HfSn3S8, atomically thin sheet, under an in-plane biaxial strain of +1% by PBE → E_strained − E_unstrained 1.920 meV atom⁻¹, average in-plane stress σ2D (+ tensile, − compressive) 0.792 N/m